Computed values

- NZP-type CsHf2(PO4)3: r²SCAN density ρ 4.86 g/cm^3, decomposition energy (negative if stable) -44 meV per atom, E_coh per atom 6.20 eV per atom; vs experiment: density 4.87 g/cm³ (single crystal, directly measured density)
- η-Hf3N2 [R-3m]: r²SCAN density ρ 13.50 g/cm^3, decomposition energy (negative if stable) -28 meV per atom, E_coh per atom 7.34 eV per atom, total density of states (TDOS) at E_F 0.25 per eV per atom
- Li4V5O10 [No. 2]: r2SCAN+U shear modulus of elasticity 70 GPa, E 173 GPa
- HoIn15Sb16 [Cm], (021) surface: r2SCAN+rVV10 E_surf 0.50 J/m^2